LiNaTa2O6 [R3]
functional: SevenNet-l3i5 (machine-learned potential)
formation energy from the elements: -2.66 eV/atom

Ru3IrSi4 [Pm, monoclinic]
functional: LDA
remark: doubtful: it includes the strain energy of another functional's geometry
formation energy from the elements: -0.63 eV/atom

Al3Ga2InAs6 [P31m, trigonal]
functional: r²SCAN
formation energy from the elements: -0.52 eV/atom

Bi2TaScCl2 [P2/m, monoclinic]
functional: PET-MAD-S 1.6 (machine-learned potential)
remark: doubtful: it includes the strain energy of another functional's geometry
formation energy from the elements: -0.66 eV/atom

orthorhombic zinc germanium nitride [Pna21, orthorhombic]
functional: SevenNet-0 (machine-learned potential)
formation energy from the elements: -0.24 eV/atom

Sn5HfN8 [I-4, tetragonal]
functional: GGA-PBE
remark: doubtful: it includes the strain energy of another functional's geometry
formation energy from the elements: 0.00 eV/atom

LaMg3 [Fm-3m, cubic]
functional: r²SCAN
formation energy from the elements: -0.15 eV/atom
experimental value: formation enthalpy = -53.6 kJ/mol

delafossite CoPtO2
functional: GGA-PBEsol
formation energy from the elements: -0.94 eV/atom

SnAgN [P63mc, hexagonal]
functional: GGA-PBEsol
formation energy from the elements: 0.35 eV/atom

Cr2CGe MAX phase [P63/mmc, hexagonal]
functional: rSCAN
formation energy from the elements: 0.04 eV/atom

TiZr3N4 [Imma, orthorhombic]
functional: GGA-PBEsol
formation energy from the elements: -1.92 eV/atom

Hf2MoRu3Si3 [Amm2]
functional: r²SCAN
formation energy from the elements: -0.79 eV/atom

PdPt2Fe9 [P4/mmm, tetragonal]
functional: PW91
remark: doubtful: it includes the strain energy of another functional's geometry
formation energy from the elements: -0.02 eV/atom

AlLaLi2 [Fm-3m, cubic]
functional: RPBE+D3
formation energy from the elements: -0.28 eV/atom

TlNaSn2I6 [P4/mmm]
functional: GGA-PBEsol
formation energy from the elements: -0.68 eV/atom

Co10Ti2Nd [Immm, orthorhombic]
functional: GGA-PBE
formation energy from the elements: -0.12 eV/atom

GeInSb3Te7 [P3m1, trigonal]
functional: LDA
formation energy from the elements: -0.15 eV/atom

Nb3TaS8 [P-6m2, hexagonal]
functional: r²SCAN+D3(BJ)
formation energy from the elements: -1.26 eV/atom

ZnSiS3 [R3c, rhombohedral]
functional: WC
formation energy from the elements: -0.65 eV/atom

WNbO4 [Cmmm, orthorhombic]
functional: GGA-PBEsol
formation energy from the elements: -2.29 eV/atom

2H delafossite copper gallium oxide
functional: GGA-PBEsol
formation energy from the elements: -1.41 eV/atom

Ga4CaBa [Pmmm, orthorhombic]
functional: GGA-PBE
formation energy from the elements: -0.47 eV/atom

HgZnMgTe3 [C2221, orthorhombic]
functional: r²SCAN+D3(BJ)-ATM
remark: doubtful: it includes the strain energy of another functional's geometry
formation energy from the elements: -0.57 eV/atom

mercury indium sulfide (HgIn2S4) [I-4, tetragonal]
functional: SCAN
remark: doubtful: it includes the strain energy of another functional's geometry
formation energy from the elements: -0.58 eV/atom

KInCu2O4 [Amm2]
functional: GGA-PBE
remark: doubtful: it includes the strain energy of another functional's geometry
formation energy from the elements: -0.75 eV/atom

Sn2S2SeTe [P3m1, trigonal]
functional: LDA
formation energy from the elements: -0.31 eV/atom

rutile hafnium oxide [P42/mnm, tetragonal]
functional: revPBE
remark: doubtful: it includes the strain energy of another functional's geometry
formation energy from the elements: -3.31 eV/atom
experimental value: HfO2 (monoclinic, P21/c): formation enthalpy = -1144.7 kJ/mol (298 K)

MgCaCl4 [P4/mmm, tetragonal]
functional: GGA-PBEsol
formation energy from the elements: -2.03 eV/atom

GeTaCSn [P3m1, trigonal]
functional: r²SCAN
remark: doubtful: it includes the strain energy of another functional's geometry
formation energy from the elements: 0.39 eV/atom

In3Al2GaP3As3 [Cm]
functional: PET-MAD-S 1.6 (machine-learned potential)
formation energy from the elements: -0.47 eV/atom

NbTiN2 [I41/amd, tetragonal]
functional: rev-vdW-DF2
formation energy from the elements: -1.59 eV/atom

Cd3SSeTe [P3m1, trigonal]
functional: rev-vdW-DF2
remark: doubtful: it includes the strain energy of another functional's geometry
formation energy from the elements: -0.53 eV/atom